DFT results

| formula | space group | case | functional | remark | result |
|---|---|---|---|---|---|
| 4H-SiC | P63mc | C on Si's site next to Cl on C's site, 4H polytype, charge +2, spin 1/2, on the hexagonal site of Si and the quasi-cubic site of C, about Cs symmetry, nucleus: C with 4 Si at 1.88 to 1.89 Å, 4.35 Å from the atom with the most spin, mean of 2 alike | r2SCAN on HSE06 geometries | - | net spin on the atom (in its Voronoi cell) 0.017 electrons |
| gallium monoarsenide | - | silicon substitutional on gallium complexed with a missing gallium atom, charge 0, spin 1, about C1 symmetry, nucleus: As with 3 Ga at 2.43 to 2.46 Å, 3.66 Å from the atom with the most spin | HSE | the ground state is unsure | net spin on the atom (in its Voronoi cell) 0.099 electrons; net s spin on the atom (in its PAW sphere) 0.013 electrons; net p spin on the atom (in its PAW sphere) 0.046 electrons; net d spin on the atom (in its PAW sphere) 0.001 electrons |
| beta-Si3N4 | P63/m | Pd on Si's site, charge -1, spin 3/2, about Cs symmetry, nucleus: Si with 4 N at 1.68 to 1.75 Å, 2.96 Å from the atom with the most spin | PBEsol on HSE06 geometries | the ground state is unsure | net spin on the atom (in its Voronoi cell) 0.016 electrons |
| anatase titanium(IV) oxide | I41/amd | chromium substitutional on titanium, charge +1, spin 1/2, about Cs symmetry, nucleus: Ti with 6 O at 1.87 to 2.02 Å, 3.0 Å from the atom with the most spin, mean of 2 alike | r2SCAN on HSE06 geometries | - | net spin on the atom (in its Voronoi cell) 0.009 electrons |
| elemental silicon | - | substitutional gold impurity complexed with a substitutional tin impurity, charge 0, spin 1/2, about Cs symmetry, nucleus: Si with 4 Si at 2.36 Å, 3.82 Å from the atom with the most spin, mean of 2 alike | r2SCAN on HSE06 geometries | - | net spin on the atom (in its Voronoi cell) 0.032 electrons |
| gallium monophosphide | - | magnesium substitutional on gallium complexed with a missing phosphorus atom, charge +1, spin 1/2, about C3v symmetry, nucleus: P with 3 Ga at 2.32 to 2.35 Å and 1 Mg at 2.46 Å, 4.65 Å from the atom with the most spin, mean of 3 alike | r2SCAN on HSE06 geometries | this charge is never the stable one | net spin on the atom (in its Voronoi cell) 0.012 electrons |
| hafnium(IV) silicate | I41/amd | fluorine substitutional on oxygen complexed with a phosphorus substitutional on silicon, charge -1, spin 1/2, about C1 symmetry, nucleus: Hf with 8 O at 2.04 to 2.29 Å, 3.46 Å from the atom with the most spin | HSE | this charge is never the stable one | net spin on the atom (in its Voronoi cell) 0.004 electrons; net d spin on the atom (in its PAW sphere) 0.004 electrons |
| sinoite (disilicon dinitride oxide) | - | cobalt substitutional on silicon, charge +1, spin 3, about C1 symmetry, nucleus: Si with 1 O at 1.61 Å and 3 N at 1.71 to 1.75 Å, 3.09 Å from the atom with the most spin | DD-PBE0 on HSE06 geometries | - | net spin on the atom (in its Voronoi cell) 0.007 electrons |
| cassiterite (tin(IV) oxide) | - | indium substitutional on tin complexed with a niobium substitutional on tin, charge +1, spin 1/2, about Cs symmetry, nucleus: Sn with 6 O at 2.05 to 2.11 Å, 4.9 Å from the atom with the most spin, mean of 2 alike | DD-PBE0 on HSE06 geometries | - | net spin on the atom (in its Voronoi cell) 0.000 electrons |
| zinc-blende InP | F-43m | Pt on In's site, charge +1, spin 1, about Cs symmetry, nucleus: In with 4 P at 2.55 to 2.60 Å, 4.13 Å from the atom with the most spin, mean of 2 alike | HSE | the ground state is unsure | net spin on the atom (in its Voronoi cell) 0.024 electrons; net s spin on the atom (in its PAW sphere) 0.004 electrons; net p spin on the atom (in its PAW sphere) 0.017 electrons; net d spin on the atom (in its PAW sphere) 0.007 electrons |
| alpha-quartz SiO2 | P3221 | Hf on Si's site next to interstitial Cu, charge +2, spin 1/2, about C1 symmetry, nucleus: Si with 4 O at 1.57 to 1.68 Å, 2.77 Å from the atom with the most spin | r2SCAN on HSE06 geometries | - | net spin on the atom (in its Voronoi cell) -0.001 electrons |
| monoclinic hafnium(IV) oxide | - | tungsten substitutional on hafnium complexed with a hydrogen interstitial defect, charge -1, spin 1, about C1 symmetry, nucleus: Hf with 7 O at 2.03 to 2.27 Å, 3.3 Å from the atom with the most spin | HSE | - | net spin on the atom (in its Voronoi cell) 0.005 electrons; net s spin on the atom (in its PAW sphere) 0.001 electrons; net d spin on the atom (in its PAW sphere) 0.004 electrons |
| germanium | - | germanium vacancy complexed with a hydrogen interstitial defect, at the measured lattice, charge 0, spin 1/2, about Cs symmetry, nucleus: H with 1 Ge at 1.54 Å, part of the defect, 2.75 Å from the atom with the most spin | HSE | probably depends on the cell's size; sensitive to the k-mesh | net spin on the atom (in its Voronoi cell) 0.035 electrons |
| aluminium nitride | - | strontium substitutional on aluminum, charge +2, spin 3/2, about Cs symmetry, nucleus: Sr with 5 N at 2.26 to 2.93 Å, part of the defect, 2.3 Å from the atom with the most spin | r2SCAN on HSE06 geometries | the ground state is unsure | net spin on the atom (in its Voronoi cell) 0.146 electrons |
| monoclinic zirconium(IV) oxide | - | palladium substitutional on zirconium, charge +1, spin 1/2, about C1 symmetry, nucleus: Zr with 7 O at 2.03 to 2.39 Å, 2.39 Å from the atom with the most spin | HSE | a lower, rearranged state exists | net spin on the atom (in its Voronoi cell) -0.009 electrons; net s spin on the atom (in its PAW sphere) -0.002 electrons; net p spin on the atom (in its PAW sphere) -0.001 electrons; net d spin on the atom (in its PAW sphere) -0.006 electrons |
| hafnium zirconate | Pc | lanthanum substitutional on hafnium complexed with a tungsten substitutional on hafnium, polar orthorhombic phase, Hf and Zr in alternate (001) planes, charge -1, spin 1, about C1 symmetry, nucleus: O with 1 W at 2.07 Å, 1 Hf at 2.14 Å and 1 Zr at 2.15 Å, 2.07 Å from the atom with the most spin | r2SCAN on HSE06 geometries | - | net spin on the atom (in its Voronoi cell) 0.066 electrons |
| hexagonal lanthanum sesquioxide | - | iron substitutional on lanthanum, charge +3, spin 2, about C1 symmetry, nucleus: La with 7 O at 2.31 to 2.71 Å, 6.01 Å from the atom with the most spin | PBEsol on HSE06 geometries | this charge is never the stable one; a lower, rearranged state exists; not a gapped ground state in this method | net spin on the atom (in its Voronoi cell) 0.014 electrons |
| gallium mononitride | - | arsenic substitutional on nitrogen complexed with a hydrogen interstitial defect, charge 0, spin 1/2, about Cs symmetry, nucleus: As with 4 Ga at 2.27 to 2.30 Å, part of the defect, 3.21 Å from the atom with the most spin | PBEsol on HSE06 geometries | this charge is never the stable one | net spin on the atom (in its Voronoi cell) 0.009 electrons |
| BN | F-43m | Co on B's site, charge -1, spin 3/2, about Td symmetry, nucleus: Co with 4 N at 1.82 Å, part of the defect and with the most spin | r2SCAN on HSE06 geometries | - | net spin on the atom (in its Voronoi cell) 2.273 electrons |
| ZrSiO4 | I41/amd | Y on Zr's site next to Y on Zr's site, charge -1, spin 1/2, about Cs symmetry, nucleus: Si with 4 O at 1.58 to 1.68 Å, 1.68 Å from the atom with the most spin | PBEsol on HSE06 geometries | - | net spin on the atom (in its Voronoi cell) -0.007 electrons |
| alpha-aluminum(III) oxide | R-3c | yttrium substitutional on aluminum complexed with a zinc substitutional on aluminum, charge 0, spin 1/2, about C1 symmetry, nucleus: Y with 8 O at 2.07 to 3.04 Å, part of the defect, 4.19 Å from the atom with the most spin | HSE | - | net spin on the atom (in its Voronoi cell) 0.007 electrons; net s spin on the atom (in its PAW sphere) 0.001 electrons; net p spin on the atom (in its PAW sphere) 0.011 electrons; net d spin on the atom (in its PAW sphere) 0.008 electrons; net f spin on the atom (in its PAW sphere) 0.002 electrons |
| zinc-blende SiGe | - | fluorine interstitial defect complexed with an oxygen interstitial defect, an ordered alloy, charge 0, spin 1/2, about Cs symmetry, nucleus: Ge with 3 Si at 2.38 to 2.40 Å and 1 O at 2.61 Å, with the most spin | PBEsol on HSE06 geometries | this charge is never the stable one; sensitive to the k-mesh | net spin on the atom (in its Voronoi cell) 0.214 electrons |
| C-type yttrium sesquioxide | - | vanadium substitutional on yttrium, charge -1, spin 3/2, on the Y site with 6 O at a mean 2.28 Å, about S6 symmetry, nucleus: Y with 6 O at 2.23 to 2.33 Å, 3.45 Å from the atom with the most spin, mean of 6 alike | r2SCAN on HSE06 geometries | - | net spin on the atom (in its Voronoi cell) 0.002 electrons |
| magnesium monoxide | - | lithium substitutional on magnesium complexed with a lithium substitutional on magnesium, charge -1, spin 1/2, about C2v symmetry, nucleus: Mg with 6 O at 2.04 to 2.13 Å, 2.1 Å from the atom with the most spin, mean of 2 alike | DD-PBE0 on HSE06 geometries | HSE06, which gave the structure, may spread the hole too far | net spin on the atom (in its Voronoi cell) 0.001 electrons |